MnPdRhSc (F-43m); r2SCAN; L* (CIELAB colour) 73; CIE 1976 a* coordinate 6; b* 7; C* 9